First-principles data

RuPt2CoGe2 (space group P-6m2) was studied in RPA@r2SCAN (remark: doubtful: it includes the strain energy of another functional's geometry), where its formation energy equals -0.08 eV/atom. Within DFT (PBEsol), Mn<sub>2</sub>MgSSe<sub>2</sub> (space group Imm2, #44) (remark: not the ground state) is found to have a formation energy of -0.59 eV/atom. Within r2SCAN meta-GGA, W<sub>2</sub>TiCr<sub>2</sub>N<sub>5</sub> (space group P-6m2, #187) (P-6m2 site ordering, fraction of unlike pairs = 0%) (remark: doubtful: it includes the strain energy of another functional's geometry) is found to have a formation energy of -0.63 eV/atom. Al<sub>3</sub>InBAs<sub>5</sub> (space group R3m, #160) was studied in r2SCAN meta-GGA, where its formation energy equals -0.30 eV/atom. Within PET-OMat-S (machine-learned potential), Ga<sub>2</sub>AgCuMn<sub>4</sub> (space group Pm, #6) is found to have a formation energy of 0.02 eV/atom. AgPb2As3 (space group Cc) was studied in r2SCAN meta-GGA, where its formation energy equals 0.09 eV/atom. Ag<sub>2</sub>KPO<sub>4</sub> (space group I-42m, #121) was studied in r2SCAN meta-GGA, where its formation energy equals -1.66 eV/atom. BrI (space group Cmcm) (started as Cmc21) was studied in DFT-LDA (remark: doubtful: it includes the strain energy of another functional's geometry), where its formation energy equals -0.48 eV/atom. Experiment gives BrI (Cmc21) a formation enthalpy of -10.5 kJ/mol (298 K). uranium digermanide (space group Cmmm, #65) was studied in PET-OMat-S (machine-learned potential), where its formation energy equals -0.27 eV/atom. In the lab, UGe2 (Cmmm) shows a formation enthalpy of -20.9 kcal/mol (298 K). Ga<sub>2</sub>In<sub>4</sub>Sb<sub>3</sub>As<sub>3</sub> (space group P-4m2, #115) was studied in DFT (PBEsol), where its formation energy equals -0.12 eV/atom. Within HSE06 hybrid DFT, Ir<sub>3</sub>Co<sub>13</sub> (space group P4/mmm, #123) (remark: doubtful: it includes the strain energy of another functional's geometry) is found to have a formation energy of -0.24 eV/atom. AuAgTa<sub>6</sub> (space group Pm-3, #200) was studied in MS2 (remark: doubtful: it includes the strain energy of another functional's geometry), where its formation energy equals 0.09 eV/atom. Within r2SCAN+rVV10, Mo2TiSe3Te3 (space group P3m1) is found to have a formation energy of -0.49 eV/atom. Within SevenNet-l3i5 (machine-learned potential), F1 O4 Rb1 S1 (space group P-1, no. 2) is found to have a formation energy of -1.33 eV/atom. ordered Zr<sub>1.5</sub>Ti<sub>1.5</sub>Pb (space group P-6m2, #187) was studied in BLYP (remark: doubtful: it includes the strain energy of another functional's geometry), where its formation energy equals 0.03 eV/atom. ULi<sub>2</sub>F<sub>8</sub> (space group I4/mmm, #139) was studied in r2SCAN meta-GGA, where its formation energy equals -3.31 eV/atom. Within DFT-LDA, ordered Cd<sub>0.5</sub>Zn<sub>0.5</sub>S<sub>0.5</sub>Se<sub>0.5</sub> (space group R3m, #160) is found to have a formation energy of -0.67 eV/atom. Within DFT (PBEsol), Ti3Ag3Au (space group Amm2) is found to have a formation energy of -0.16 eV/atom. B3AlN3As (space group Pmm2) was studied in HSE06 hybrid DFT (remark: doubtful: it includes the strain energy of another functional's geometry), where its formation energy equals -0.66 eV/atom. Within BEEF-vdW, NiIr<sub>5</sub>Ge<sub>4</sub> (space group Pm, #6) (remark: doubtful: it includes the strain energy of another functional's geometry) is found to have a formation energy of -0.01 eV/atom. Within HSE06 hybrid DFT, Ag2CoGeSe4 (space group Pmn21) (remark: not the ground state) is found to have a formation energy of -0.41 eV/atom. Within r2SCAN meta-GGA, SnPt<sub>5</sub>Mg (space group P4/mmm, #123) is found to have a formation energy of -0.52 eV/atom. In2GaSe2S (space group P3m1) was studied in HSE06+D3(BJ) (remark: doubtful: it includes the strain energy of another functional's geometry), where its formation energy equals -0.63 eV/atom. Within r2SCAN+D3(BJ), TaPtS<sub>2</sub>Te<sub>2</sub> (space group P3m1, #156) is found to have a formation energy of -0.56 eV/atom.